Relaxed structures from a DFT study of interstitial H near the interface of Al2O3 on As-terminated GaAs(001)

They can include metastable forms and reference structures, such as a clean host or a free molecule. Learned potentials proposed many of the starting structures, and made any amorphous part.

A periodic cell (Al56As56Ga48H5O78, charge +1), relaxed in r2SCAN:
243
Lattice="11.3358 0 0 0 11.3358 0 -0.0883 -0.3394 31.3893" pbc="T T T"
As 9.555 3.425 0.248
As 3.637 3.573 0.264
As 1.13 6.569 0.3
As 0.834 0.417 0.436
As 7.595 7.302 0.435
H 0.051 5.522 0.52
As 10.291 10.032 0.576
As 4.8 10.166 0.875
As 6.534 0.606 0.953
Ga 8.57 5.288 1.562
Ga 2.693 5.281 1.724
Ga 11.153 2.516 1.772
Ga 5.356 2.717 1.779
Ga 0.021 8.083 1.854
Ga 5.881 8.146 1.946
Ga 2.703 11.054 1.986
Ga 8.543 10.944 2.114
As 7.043 3.967 3.083
As 4.211 6.732 3.103
As 1.323 3.87 3.214
As 9.854 6.698 3.203
As 4.111 1.206 3.328
As 1.406 9.49 3.311
As 9.906 1.132 3.372
As 7.122 9.542 3.493
Ga 8.391 2.567 4.648
Ga 5.624 5.33 4.569
Ga 11.273 5.301 4.636
Ga 2.85 8.078 4.671
Ga 11.313 10.962 4.714
Ga 5.584 11.05 4.707
Ga 2.704 2.56 4.752
Ga 8.529 8.055 4.777
As 1.359 1.06 6.125
As 7.029 1.116 6.08
As 9.843 3.926 6.077
As 4.21 3.959 6.064
As 1.389 6.69 6.059
As 7.012 6.687 6.092
As 9.913 9.545 6.12
As 4.198 9.569 6.075
Ga 5.605 2.524 7.487
Ga 11.253 2.48 7.499
Ga 2.796 5.324 7.521
Ga 8.437 5.305 7.523
Ga -0.001 8.122 7.497
Ga 5.626 8.16 7.489
Ga 2.79 10.977 7.523
Ga 8.457 10.992 7.485
As 4.218 1.083 8.897
As 9.859 1.062 8.919
As 1.361 3.886 8.899
As 7.024 3.896 8.925
As 9.879 6.734 8.892
As 4.208 6.759 8.914
As 1.381 9.54 8.916
As 7.046 9.571 8.897
Ga 2.788 2.478 10.323
Ga 8.44 2.478 10.335
Ga 5.629 5.345 10.322
Ga 11.273 5.303 10.31
Ga 8.465 8.143 10.314
Ga 11.278 10.943 10.313
Ga 5.646 11.014 10.313
Ga 2.792 8.15 10.351
As 1.372 1.021 11.693
As 4.211 3.933 11.712
As 9.821 3.935 11.729
As 1.365 6.695 11.727
As 7.065 6.728 11.749
As 9.851 9.546 11.747
As 4.22 9.602 11.708
As 7.066 1.057 11.766
Ga 11.234 2.438 13.018
Ga 5.668 2.558 13.11
Ga 11.243 8.07 13.122
Ga 5.659 8.206 13.09
Ga 2.781 5.299 13.17
Ga 2.815 10.994 13.155
Ga 8.472 10.965 13.218
Ga 8.43 5.317 13.255
As 1.343 3.752 14.438
As 9.935 1.078 14.538
As 4.244 1.181 14.488
As 4.264 6.797 14.505
As 1.362 9.476 14.465
As 7.019 9.527 14.614
As 7.017 3.873 14.688
As 9.895 6.709 14.673
Ga 11.215 5.013 15.908
Ga 2.807 8.16 15.927
Ga 0.093 10.963 15.896
Ga 5.646 11.119 15.897
Ga 2.783 2.482 15.992
Ga 5.465 5.292 16.016
Ga 8.52 2.412 16.077
Ga 8.523 8.208 16.108
As 1.901 6.037 17.022
As 9.547 10.143 17.117
As 3.688 10.185 17.135
As 1.835 0.594 17.39
As 3.689 4.323 17.439
As 7.029 1.002 17.539
As 10.116 3.558 17.498
As 7.037 6.672 17.47
H 5.931 2.087 17.728
H 1.39 6.232 18.443
Al 8.691 5.199 18.544
Al 10.051 9.839 19.369
Al 4.261 10.258 19.466
O 9.75 6.108 19.622
Al 6.413 7.387 19.683
O 10.922 8.326 19.91
O 5.096 8.734 19.986
O 5.312 0.287 20.07
O 8.188 4.347 20.124
O 8.431 10.14 20.099
O 2.599 10.304 20.146
Al 7.276 0.131 20.231
O 2.744 1.991 20.223
O 2.269 7.504 20.178
Al 1.503 0.564 20.35
Al 1.217 9.069 20.337
O 5.488 3.251 20.404
O 5.151 6.254 20.426
O 0.08 10.645 20.371
O 8.255 1.608 20.542
Al 4.455 1.796 20.544
O 0.278 1.953 20.585
O 0.373 4.627 20.566
Al 1.569 5.914 20.691
Al 3.969 7.553 20.663
O 7.763 7.745 20.745
Al 7.252 3.078 20.792
O 2.862 4.683 20.759
Al 9.607 7.416 20.849
Al 1.553 3.268 20.876
Al 9.904 4.751 20.854
Al 4.605 4.701 21.108
Al 9.991 1.66 21.242
Al 7.891 9.241 21.807
O 9.711 3.273 22.028
O 9.757 6.054 22.097
O 9.62 8.884 22.104
O 1.086 9.049 22.116
O 7.191 10.912 22.076
O 1.821 0.593 22.229
O 4.418 1.702 22.321
Al 10.948 10.106 22.303
O 10.134 0.376 22.432
O 1.374 6.367 22.425
O 3.795 7.713 22.401
O 7.018 2.942 22.577
O 1.518 3.439 22.829
O 4.846 4.536 22.839
Al 3.442 0.38 22.993
Al 2.097 7.911 22.953
O 4.167 10.226 22.99
O 6.71 8.504 23.139
Al 4.971 8.783 23.237
Al 5.45 2.635 23.421
Al 8.589 3.076 23.383
Al 1.391 1.787 23.48
Al 1.357 5.061 23.605
Al 7.495 0.233 23.698
Al 9.566 5.947 23.809
O 11.186 10.289 24.119
O 8.643 1.546 24.17
O 6.011 0.95 24.347
Al 10.042 0.387 24.41
O 8.553 4.522 24.355
O 8.779 7.376 24.415
O 2.757 1.128 24.467
O -0.005 1.719 24.475
O 11.153 5.427 24.537
O 8.641 10.42 24.507
Al 4.626 5.068 24.577
O 2.762 5.595 24.569
O 2.081 8.467 24.622
Al 6.776 7.644 24.782
O 4.969 3.332 24.945
O 4.946 8.204 24.915
O 6.332 5.916 25.019
Al 9.143 8.898 25.252
Al 0.795 9.513 25.318
Al 3.505 8.993 25.746
Al 7.566 4.889 25.835
O 4.247 10.587 25.939
Al 5.6 0.372 25.973
Al 2.849 0.531 26.155
Al 0.001 1.969 26.219
O 7.622 8.493 26.225
O 10.735 8.771 26.224
Al 10.872 5.076 26.304
Al 2.716 6.019 26.347
O 1.898 10.326 26.359
O 10.309 0.54 26.468
O 4.157 5.065 26.478
O 9.082 5.61 26.641
Al 4.748 3.403 26.72
O 10.671 3.449 26.672
O 4.441 1.512 26.831
O 1.673 1.82 26.82
O 6.951 0.045 26.932
O 3.137 7.7 26.948
O 6.589 3.848 26.964
O 1.112 5.614 26.984
Al 7.84 8.339 27.929
Al 11.101 8.785 28.01
Al 10.285 0.426 28.236
O 3.82 3.196 28.407
Al 8.908 5.551 28.414
O 7.537 6.705 28.545
Al 6.914 0.128 28.642
Al 1.62 2.339 28.551
O 0.901 7.623 28.628
O 9.463 8.633 28.596
O 0.159 10.425 28.637
Al 4.421 1.421 28.74
Al 6.816 3.545 28.736
Al 2.67 7.763 28.655
O 11.13 1.865 28.814
O 8.486 3.95 28.943
O 10.551 5.395 28.935
Al 1.007 5.703 28.927
O 6.222 1.908 28.985
O 5.096 -0.252 29.055
O 8.782 0.052 29.096
O 2.622 0.909 29.085
O 2.916 6.017 29.084
O 7.198 9.5 29.142
O 1.132 3.888 29.24
H 6.091 8.606 29.31
O 5.685 4.88 29.405
O 5.227 8.02 29.408
O 2.819 9.393 29.402
Al 10.57 3.553 29.477
Al 3.905 4.539 29.617
Al 1.652 10.809 29.604
Al 6.286 6.49 29.857
Al 4.503 9.684 29.921
Al 8.865 9.767 29.916
H 6.817 0.341 30.873

A periodic cell (Al56As56Ga48H5O78, charge -1), relaxed in r2SCAN:
243
Lattice="11.3358 0 0 0 11.3358 0 -0.0883 -0.3394 31.3893" pbc="T T T"
As 9.625 3.533 0.018
As 3.622 3.57 0.281
As 1.114 6.599 0.293
As 7.572 7.355 0.337
As 0.875 0.431 0.365
H 0.045 5.543 0.527
As 10.307 10.055 0.549
As 4.855 10.208 0.737
As 6.556 0.641 0.955
Ga 8.586 5.323 1.403
Ga 11.16 2.545 1.584
Ga 2.683 5.321 1.703
Ga 5.364 2.721 1.772
Ga 0.027 8.114 1.838
Ga 5.896 8.232 1.871
Ga 2.755 11.058 1.881
Ga 8.576 10.977 2.086
As 7.07 4.014 3.013
As 9.836 6.714 3.148
As 4.237 6.781 3.053
As 1.302 3.878 3.155
As 4.111 1.202 3.301
As 9.938 1.207 3.291
As 1.438 9.533 3.264
As 7.14 9.576 3.463
Ga 5.645 5.367 4.501
Ga 8.408 2.606 4.577
Ga 11.268 5.323 4.568
Ga 2.864 8.108 4.62
Ga -0.003 11.014 4.636
Ga 2.696 2.579 4.69
Ga 8.537 8.075 4.729
Ga 5.599 11.072 4.67
As 7.051 1.149 6.035
As 4.221 3.981 6.004
As 9.85 3.952 6.042
As 1.396 6.711 6.009
As 4.211 9.59 6.048
As 1.367 1.086 6.095
As 7.021 6.711 6.062
As 9.936 9.579 6.062
Ga 5.617 2.551 7.435
Ga 0.014 8.15 7.444
Ga 8.476 11.016 7.433
Ga 11.258 2.505 7.46
Ga 2.807 5.344 7.464
Ga 8.447 5.328 7.486
Ga 5.636 8.18 7.457
Ga 2.8 10.999 7.486
As 4.234 1.106 8.863
As 9.87 1.081 8.89
As 1.375 3.908 8.865
As 7.034 3.915 8.896
As 4.216 6.773 8.884
As 9.896 6.758 8.857
As 1.393 9.558 8.888
As 7.064 9.595 8.863
Ga 2.8 2.497 10.289
Ga 8.449 2.494 10.307
Ga 11.287 5.322 10.278
Ga 5.638 5.361 10.295
Ga 2.803 8.164 10.324
Ga 8.481 8.164 10.28
Ga 5.661 11.032 10.281
Ga 11.289 10.961 10.284
As 1.386 1.038 11.67
As 7.08 1.069 11.748
As 4.223 3.946 11.692
As 9.836 3.947 11.708
As 1.376 6.709 11.71
As 7.08 6.748 11.723
As 4.238 9.616 11.686
As 9.865 9.56 11.727
Ga 11.244 2.445 13.008
Ga 5.677 2.566 13.095
Ga 11.254 8.084 13.111
Ga 5.68 8.222 13.077
Ga 2.827 11.006 13.134
Ga 2.795 5.311 13.154
Ga 8.442 5.333 13.233
Ga 8.485 10.972 13.206
As 1.356 3.764 14.425
As 9.95 1.074 14.534
As 4.256 1.184 14.476
As 4.284 6.81 14.491
As 1.38 9.487 14.454
As 7.035 9.538 14.618
As 7.028 3.888 14.667
As 9.897 6.727 14.664
Ga 11.222 5.029 15.894
Ga 2.833 8.177 15.92
Ga 0.112 10.96 15.906
Ga 5.658 11.132 15.905
Ga 2.787 2.479 15.982
Ga 5.483 5.306 16.013
Ga 8.525 2.419 16.058
Ga 8.533 8.22 16.135
As 1.913 6.058 17.004
As 9.599 10.12 17.172
As 3.711 10.186 17.163
As 1.856 0.595 17.391
As 3.695 4.334 17.423
As 7.039 1.028 17.532
As 10.125 3.566 17.469
As 7.036 6.667 17.499
H 5.941 2.116 17.688
H 1.431 6.29 18.425
Al 8.694 5.173 18.564
Al 10.072 9.789 19.446
Al 4.253 10.218 19.523
O 9.75 6.063 19.651
Al 6.376 7.358 19.727
O 10.936 8.265 19.974
O 5.33 0.249 20.087
O 8.198 4.283 20.115
O 5.07 8.697 20.057
O 8.418 10.101 20.113
O 2.271 7.457 20.248
O 2.597 10.261 20.208
Al 7.28 0.091 20.31
O 2.735 1.917 20.269
O 5.49 3.203 20.385
O 0.096 10.585 20.429
Al 1.498 0.497 20.478
O 0.365 4.557 20.55
O 5.118 6.234 20.479
Al 1.216 9.016 20.456
O 8.281 1.554 20.576
Al 4.456 1.75 20.575
O 0.274 1.883 20.627
Al 1.551 5.856 20.717
O 7.763 7.701 20.741
Al 7.258 3.023 20.798
O 2.846 4.621 20.772
Al 3.948 7.537 20.802
Al 1.538 3.205 20.921
Al 9.905 4.694 20.881
Al 9.6 7.359 20.894
Al 4.594 4.648 21.095
Al 10.009 1.584 21.328
Al 7.872 9.198 21.829
O 9.715 3.219 22.05
O 9.736 5.986 22.128
O 9.601 8.843 22.11
O 7.215 10.895 22.115
O 1.097 8.998 22.242
O 1.816 0.551 22.328
O 4.426 1.688 22.339
O 1.266 6.292 22.419
O 10.213 0.32 22.538
O 3.743 7.698 22.541
Al 10.929 10.006 22.47
O 7.016 2.897 22.571
O 1.468 3.379 22.85
O 4.865 4.486 22.808
O 4.24 10.248 22.976
Al 3.465 0.376 23.063
Al 2.01 7.766 23.128
O 6.694 8.465 23.081
Al 4.958 8.785 23.33
Al 5.441 2.65 23.436
Al 8.576 3.043 23.396
Al 1.371 1.754 23.586
Al 1.292 4.999 23.631
Al 7.487 0.216 23.754
Al 9.567 5.896 23.859
O 8.648 1.525 24.191
O 8.509 4.486 24.344
O 11.051 10.082 24.296
O 6.006 0.973 24.38
O 2.772 5.604 24.406
O 8.849 7.404 24.364
O 2.812 1.185 24.5
Al 4.603 5.092 24.53
Al 10.029 0.353 24.571
O -0.015 1.709 24.614
O 11.111 5.319 24.605
O 8.605 10.412 24.557
Al 6.944 7.642 24.729
O 1.783 8.033 24.827
O 4.966 3.376 24.948
O 6.338 5.937 24.916
O 5.157 8.24 24.987
Al 9.274 8.911 25.289
Al 0.842 9.381 25.488
Al 7.493 4.9 25.796
Al 5.591 0.484 26.037
Al 2.654 6.329 26.118
O 4.243 10.65 26.058
Al 2.794 0.581 26.187
O 7.731 8.502 26.182
O 1.669 10.595 26.344
Al -0.048 1.998 26.393
O 4.063 5.198 26.369
O 10.742 8.689 26.397
Al 4.439 8.946 26.412
O 10.21 0.562 26.516
Al 10.828 5.191 26.459
O 8.962 5.671 26.54
Al 4.652 3.536 26.713
O 4.436 1.624 26.844
O 1.695 2 26.784
O 10.599 3.523 26.922
O 1.158 5.738 26.877
O 6.953 0.1 26.976
O 6.502 3.939 26.964
O 3.273 7.781 27.046
H 5.65 8.882 27.515
Al 7.493 8.538 27.909
Al 11.042 8.7 28.18
Al 10.289 0.339 28.28
Al 8.803 5.805 28.311
O 3.744 3.269 28.416
Al 1.684 2.442 28.524
O 10.543 5.626 28.538
O 7.351 6.835 28.467
O 9.297 8.658 28.63
Al 6.916 0.249 28.694
Al 4.423 1.503 28.735
O 11.163 1.824 28.677
Al 6.807 3.673 28.724
O 1.043 7.68 28.715
O 0.148 10.371 28.71
O 8.482 4.152 28.838
Al 1.061 5.8 28.789
Al 2.963 7.743 28.842
O 2.627 0.979 29.032
O 6.242 2.032 28.994
Al 10.489 3.616 28.976
O 5.122 -0.114 29.058
O 8.763 0.057 29.146
O 1.005 3.974 29.086
O 2.876 5.941 29.141
O 2.988 9.511 29.34
O 7.016 9.604 29.321
O 5.659 4.92 29.437
O 4.778 7.779 29.515
Al 1.758 10.796 29.498
Al 3.897 4.566 29.66
Al 4.847 9.597 29.721
Al 6.117 6.62 29.787
Al 8.733 9.745 29.965
H 6.848 0.503 30.895

A periodic cell (Al56As56Ga48H5O78, charge -1), relaxed in r2SCAN:
243
Lattice="11.3358 0 0 0 11.3358 0 -0.0883 -0.3394 31.3893" pbc="T T T"
As 9.536 3.48 0.059
As 3.547 3.541 0.346
As 0.971 6.552 0.297
As 7.52 7.385 0.343
As 0.851 0.435 0.353
H 11.255 5.517 0.646
As 10.277 10.074 0.566
As 4.803 10.19 0.725
As 6.51 0.627 0.936
Ga 8.521 5.329 1.404
Ga 11.117 2.527 1.604
Ga 2.604 5.324 1.714
Ga 5.318 2.706 1.796
Ga 11.306 8.115 1.847
Ga 5.844 8.222 1.883
Ga 2.707 11.055 1.882
Ga 8.527 10.976 2.092
As 7.024 4.008 3.022
As 4.18 6.777 3.058
As 1.244 3.877 3.174
As 9.78 6.715 3.157
As 4.074 1.181 3.312
As 9.894 1.196 3.307
As 1.395 9.528 3.268
As 7.091 9.574 3.469
Ga 5.597 5.363 4.508
Ga 8.372 2.607 4.589
Ga 11.216 5.326 4.583
Ga 2.824 8.109 4.63
Ga 11.294 11.007 4.649
Ga 2.659 2.574 4.693
Ga 8.488 8.075 4.741
Ga 5.562 11.066 4.688
As 7.019 1.147 6.044
As 4.185 3.974 6.011
As 1.359 6.709 6.016
As 1.334 1.082 6.102
As 9.813 3.951 6.057
As 6.979 6.706 6.07
As 4.177 9.584 6.062
As 9.899 9.572 6.071
Ga 5.59 2.551 7.446
Ga 8.449 11.018 7.443
Ga 11.232 2.506 7.47
Ga 2.777 5.345 7.472
Ga 8.415 5.33 7.498
Ga -0.014 8.149 7.456
Ga 5.606 8.178 7.471
Ga 2.773 11.001 7.497
As 4.213 1.105 8.872
As 9.848 1.081 8.898
As 1.353 3.907 8.874
As 7.011 3.914 8.906
As 4.191 6.769 8.893
As 9.874 6.756 8.867
As 1.371 9.556 8.897
As 7.043 9.594 8.87
Ga 2.785 2.501 10.299
Ga 8.434 2.498 10.319
Ga 11.272 5.325 10.291
Ga 5.622 5.363 10.305
Ga 2.789 8.167 10.336
Ga 8.467 8.169 10.29
Ga 5.648 11.036 10.292
Ga 11.273 10.965 10.292
As 1.376 1.038 11.674
As 4.215 3.946 11.701
As 9.827 3.948 11.72
As 1.368 6.71 11.722
As 7.07 6.75 11.727
As 4.232 9.617 11.695
As 9.856 9.563 11.735
As 7.07 1.071 11.76
Ga 11.244 2.447 13.018
Ga 5.672 2.571 13.11
Ga 11.254 8.093 13.121
Ga 5.682 8.228 13.089
Ga 2.821 11.011 13.139
Ga 2.799 5.317 13.165
Ga 8.438 5.343 13.24
Ga 8.486 10.979 13.218
As 1.366 3.763 14.429
As 9.958 1.075 14.545
As 4.249 1.184 14.485
As 4.29 6.818 14.502
As 1.387 9.492 14.463
As 7.045 9.541 14.63
As 7.031 3.898 14.673
As 9.898 6.738 14.668
Ga 11.235 5.04 15.882
Ga 2.843 8.188 15.934
Ga 0.13 10.967 15.922
Ga 5.654 11.129 15.904
Ga 2.793 2.482 16.003
Ga 5.5 5.323 16.029
Ga 8.536 2.432 16.058
Ga 8.554 8.237 16.155
As 1.916 6.074 17.002
As 9.641 10.12 17.21
As 3.732 10.18 17.196
As 1.875 0.591 17.419
As 3.701 4.353 17.428
As 7.042 1.034 17.508
As 10.153 3.577 17.456
As 7.072 6.681 17.518
H 5.94 2.116 17.652
H 1.424 6.31 18.417
Al 8.753 5.199 18.565
Al 10.144 9.757 19.479
Al 4.296 10.18 19.567
O 9.781 6.079 19.685
Al 6.438 7.341 19.766
O 11.005 8.247 20.02
O 5.399 0.205 20.098
O 8.237 4.277 20.078
O 5.119 8.663 20.097
O 8.476 10.039 20.125
O 2.337 7.443 20.231
Al 7.353 0.041 20.311
O 2.794 1.906 20.29
O 5.525 3.141 20.28
O 2.641 10.257 20.254
O 8.387 1.498 20.423
Al 1.554 0.494 20.501
O 0.392 4.554 20.537
O 5.175 6.19 20.472
Al 1.291 8.972 20.549
O 0.15 10.562 20.511
Al 4.509 1.696 20.585
O 0.339 1.881 20.602
Al 7.317 2.943 20.616
O 2.87 4.616 20.726
Al 1.574 5.863 20.711
Al 3.995 7.483 20.823
O 7.808 7.674 20.811
Al 1.579 3.221 20.921
Al 9.939 4.701 20.901
Al 4.623 4.578 20.975
Al 9.665 7.357 20.954
Al 10.061 1.577 21.259
Al 7.938 9.179 21.869
O 9.766 3.196 21.996
O 7.288 10.883 22.117
O 9.775 5.986 22.173
O 9.668 8.851 22.167
O 1.145 8.932 22.323
O 1.831 0.607 22.358
O 4.473 1.66 22.355
O 7.11 2.709 22.361
O 1.271 6.323 22.378
O 10.2 0.349 22.507
Al 11.015 10.047 22.457
O 3.822 7.661 22.556
O 4.877 4.351 22.69
O 1.502 3.481 22.901
O 4.279 10.27 22.897
Al 3.469 0.375 23.087
O 6.742 8.494 23.139
Al 8.584 3.016 23.299
Al 2.121 7.708 23.315
Al 5.004 8.816 23.279
Al 5.676 2.469 23.374
Al 1.41 1.845 23.606
Al 1.214 5.127 23.677
Al 7.533 0.17 23.77
Al 9.498 5.899 23.908
O 8.638 1.534 24.193
O 8.451 4.491 24.17
O 5.995 0.853 24.35
Al 5.052 4.884 24.318
O 11.191 10.306 24.251
Al 10.063 0.416 24.512
O 2.821 1.207 24.534
O 2.322 6.258 24.533
O 8.807 7.417 24.453
O -0.003 1.795 24.611
O 8.676 10.405 24.579
O 6.095 3.482 24.749
O 11.034 5.328 24.679
O 2.24 8.847 24.747
Al 6.873 7.7 24.82
O 6.301 6.007 24.958
O 5.105 8.378 24.991
Al 9.223 8.903 25.347
O 3.756 4.435 25.432
Al 0.858 9.677 25.507
Al 7.321 4.615 25.645
Al 3.674 8.978 25.849
Al 5.539 0.468 26.031
O 4.156 10.678 26.099
Al 2.822 5.919 26.246
Al 2.794 0.701 26.261
O 7.67 8.545 26.28
O 10.793 8.768 26.323
Al -0.038 2.013 26.388
O 8.793 5.42 26.439
O 10.252 0.563 26.504
Al 10.82 5.115 26.518
O 1.661 10.726 26.585
O 4.419 1.719 26.814
O 1.683 2.094 26.829
O 6.928 0.164 26.945
Al 4.484 3.693 26.901
O 3.244 7.632 26.947
O 10.545 3.453 27.02
O 1.242 5.483 26.957
O 6.285 4.045 27.125
H 4.004 5.329 27.426
Al 7.701 8.431 28.005
Al 11.077 8.664 28.13
Al 8.724 5.628 28.173
Al 10.295 0.313 28.26
O 10.476 5.73 28.339
O 3.629 3.231 28.545
O 7.389 6.763 28.488
Al 1.668 2.458 28.597
O 1.049 7.631 28.634
O 9.37 8.652 28.648
Al 6.9 0.199 28.661
Al 4.403 1.472 28.745
Al 2.952 7.697 28.742
O 0.106 10.322 28.728
O 11.179 1.749 28.762
Al 6.727 3.648 28.811
Al 1.002 5.764 28.822
O 8.444 4.037 28.856
O 5.095 -0.174 28.994
O 2.617 0.948 29.023
O 6.178 1.994 29.048
Al 10.422 3.456 29.037
O 8.758 0.068 29.117
O 0.887 3.956 29.188
O 7.066 9.581 29.219
O 2.812 5.969 29.327
O 4.831 7.829 29.295
O 2.919 9.456 29.317
Al 1.719 10.775 29.449
O 5.616 4.91 29.582
Al 4.721 9.592 29.71
Al 3.845 4.574 29.774
Al 6.099 6.629 29.769
Al 8.765 9.783 29.96
H 6.809 0.462 30.873

A periodic cell (Al56As56Ga48H5O78, charge -1), relaxed in r2SCAN:
243
Lattice="11.3358 0 0 0 11.3358 0 -0.0883 -0.3394 31.3893" pbc="T T T"
As 9.616 3.47 0.081
As 3.624 3.53 0.282
As 1.144 6.542 0.302
As 7.549 7.326 0.317
As 0.861 0.391 0.374
H 0.075 5.486 0.535
As 10.289 10.009 0.518
As 4.862 10.172 0.712
As 6.569 0.604 0.912
Ga 8.592 5.306 1.411
Ga 11.169 2.517 1.63
Ga 5.383 2.687 1.749
Ga 2.715 5.283 1.712
Ga 0.029 8.095 1.805
Ga 5.899 8.207 1.868
Ga 2.761 11.028 1.87
Ga 8.58 10.948 2.061
As 7.074 3.991 3.003
As 9.851 6.699 3.133
As 4.249 6.76 3.053
As 1.321 3.857 3.163
As 1.445 9.501 3.246
As 4.127 1.176 3.279
As 9.94 1.163 3.293
As 7.147 9.559 3.448
Ga 5.658 5.348 4.496
Ga 8.418 2.589 4.565
Ga 11.28 5.311 4.56
Ga 2.873 8.091 4.61
Ga 0.012 10.986 4.629
Ga 2.72 2.554 4.682
Ga 8.551 8.065 4.713
Ga 5.611 11.057 4.656
As 7.056 1.142 6.019
As 9.858 3.943 6.025
As 4.232 3.971 5.992
As 1.403 6.704 5.998
As 7.033 6.704 6.045
As 4.219 9.582 6.032
As 1.378 1.072 6.079
As 9.944 9.567 6.051
Ga 5.631 2.55 7.423
Ga 11.272 2.502 7.441
Ga 2.819 5.341 7.449
Ga 0.026 8.147 7.433
Ga 5.65 8.18 7.439
Ga 8.488 11.017 7.414
Ga 8.461 5.327 7.47
Ga 2.815 10.997 7.473
As 4.244 1.112 8.845
As 1.383 3.913 8.845
As 9.905 6.764 8.84
As 7.075 9.604 8.841
As 9.878 1.087 8.868
As 7.043 3.922 8.879
As 4.224 6.779 8.861
As 1.402 9.563 8.87
Ga 2.813 2.512 10.268
Ga 8.461 2.506 10.288
Ga 11.3 5.335 10.258
Ga 5.649 5.376 10.273
Ga 2.816 8.175 10.304
Ga 8.494 8.181 10.259
Ga 5.679 11.048 10.261
Ga 11.3 10.974 10.262
As 1.393 1.059 11.639
As 7.089 1.094 11.732
As 4.23 3.969 11.669
As 9.843 3.971 11.681
As 1.385 6.727 11.69
As 7.087 6.772 11.693
As 4.252 9.634 11.655
As 9.873 9.583 11.706
Ga 11.257 2.475 12.975
Ga 5.688 2.602 13.077
Ga 2.807 5.338 13.137
Ga 11.266 8.11 13.088
Ga 5.694 8.251 13.052
Ga 2.844 11.035 13.094
Ga 8.45 5.366 13.201
Ga 8.499 11.001 13.189
As 4.255 1.219 14.44
As 1.36 3.794 14.401
As 1.407 9.518 14.411
As 9.965 1.118 14.502
As 4.297 6.845 14.467
As 7.038 3.941 14.642
As 9.9 6.757 14.635
As 7.041 9.571 14.594
Ga 0.141 10.997 15.849
Ga 5.676 -0.145 15.866
Ga 11.228 5.069 15.866
Ga 2.849 8.219 15.893
Ga 2.799 2.519 15.956
Ga 8.527 2.461 16.022
Ga 5.489 5.354 16.005
Ga 8.548 8.26 16.109
As 1.918 6.107 16.963
As 3.731 10.236 17.133
As 9.631 10.165 17.094
As 1.865 0.632 17.36
As 10.118 3.623 17.447
As 3.694 4.377 17.402
As 7.026 1.109 17.483
As 7.029 6.742 17.512
H 5.928 2.205 17.578
H 1.433 6.35 18.374
Al 8.66 5.211 18.538
Al 10.042 9.846 19.377
Al 4.247 10.257 19.5
O 9.663 6.137 19.645
Al 6.38 7.418 19.764
O 10.886 8.318 19.935
O 8.415 10.15 19.95
O 5.04 8.723 20.019
O 5.34 0.268 20.108
O 8.188 4.28 20.082
O 2.737 1.951 20.249
O 2.214 7.466 20.218
O 2.573 10.282 20.155
Al 7.287 0.031 20.387
Al 1.484 0.535 20.417
O 5.47 3.243 20.419
Al 1.174 9.05 20.387
O 0.071 10.635 20.397
O 5.11 6.258 20.464
O 8.225 1.548 20.613
Al 4.454 1.777 20.576
O 0.263 1.934 20.6
O 0.351 4.61 20.56
Al 3.912 7.549 20.712
Al 7.24 3.041 20.799
O 2.841 4.662 20.79
Al 9.875 4.747 20.849
Al 1.538 5.887 20.776
Al 1.538 3.24 20.901
Al 9.559 7.438 20.898
O 7.667 7.754 20.921
Al 4.589 4.694 21.142
Al 9.981 1.644 21.286
O 9.686 3.266 22.035
O 9.746 6.023 22.09
O 9.576 8.922 22.097
O 1.043 9.017 22.164
Al 7.812 9.074 22.183
O 7.232 10.8 22.162
O 1.802 0.564 22.275
O 4.406 1.704 22.348
O 3.719 7.712 22.444
Al 10.92 10.091 22.392
O 10.178 0.397 22.498
O 1.327 6.311 22.504
O 7.002 2.941 22.585
O 1.529 3.379 22.83
O 4.838 4.542 22.866
O 4.236 10.246 22.886
Al 3.442 0.365 23.02
Al 2.02 7.871 23.054
Al 4.898 8.765 23.312
Al 5.444 2.636 23.444
Al 8.566 3.101 23.405
Al 1.352 1.751 23.541
O 6.649 8.479 23.472
Al 1.382 4.972 23.67
Al 7.523 0.217 23.769
Al 9.716 5.897 23.826
O 8.643 1.568 24.202
O 11.19 10.308 24.205
O 8.504 4.577 24.335
O 6.022 0.95 24.356
O 9.603 7.472 24.368
Al 10.047 0.408 24.515
O 2.75 1.115 24.486
O 8.683 10.413 24.527
O -0.017 1.778 24.599
Al 4.603 5.077 24.619
O 11.177 5.115 24.584
O 2.766 5.595 24.597
O 1.984 8.467 24.697
O 4.651 8.195 24.949
O 4.96 3.337 24.959
O 6.256 5.991 25.123
Al 6.347 7.784 25.342
Al 9.312 8.876 25.267
Al 0.757 9.524 25.443
Al 7.532 4.947 25.836
Al 3.352 9.039 25.891
O 4.244 10.59 25.907
Al 5.599 0.356 25.977
O 7.865 8.379 26.125
Al 2.867 0.56 26.182
Al -0.032 1.968 26.378
Al 10.832 5.057 26.387
Al 2.7 6.033 26.404
O 10.786 8.841 26.407
O 1.939 10.345 26.404
O 10.289 0.509 26.502
O 4.124 5.04 26.508
O 9.049 5.605 26.615
Al 4.749 3.398 26.74
O 4.458 1.51 26.818
O 1.687 1.843 26.834
O 6.966 -0.038 26.894
O 6.58 3.85 26.949
O 10.62 3.443 26.974
O 1.084 5.618 26.964
O 3.085 7.68 27.026
H 5.877 8.114 27.101
Al 7.465 8.335 27.84
Al 11.058 8.65 28.182
Al 10.297 0.267 28.28
O 3.826 3.142 28.421
Al 8.866 5.667 28.401
O 7.417 6.668 28.511
Al 6.923 0.098 28.614
Al 1.632 2.296 28.593
O 9.321 8.518 28.608
Al 4.444 1.396 28.735
Al 6.838 3.557 28.718
O 0.181 10.32 28.704
O 11.147 1.739 28.758
O 10.541 5.478 28.811
O 1.005 7.594 28.763
Al 2.932 7.674 28.827
O 6.268 1.902 28.943
O 8.511 3.998 28.864
Al 1.017 5.707 28.912
O 5.123 -0.24 28.983
O 8.754 -0.077 29.092
O 2.649 0.883 29.074
Al 10.501 3.539 29.094
O 2.879 5.846 29.065
O 1.05 3.855 29.155
O 6.995 9.47 29.203
O 5.678 4.816 29.43
O 4.778 7.701 29.429
O 2.967 9.419 29.369
Al 3.909 4.468 29.628
Al 1.76 10.715 29.558
Al 4.827 9.501 29.702
Al 6.113 6.527 29.76
Al 8.704 9.596 29.907
H 6.855 0.44 30.848
